DFT results

According to RPA@r2SCAN, Zr2Te (P-3m1) has an energy of formation of -0.6 eV per atom.